First-principles data

We ran MS2 on ordered YRe₂Si₀.₅Ge₀.₅C (Amm2) (remark: doubtful: it includes the strain energy of another functional's geometry) and found that its enthalpy of mixing ΔH_mix from the Cmcm end members YRe₂SiC and YRe₂GeC is -0.428 meV atom⁻¹.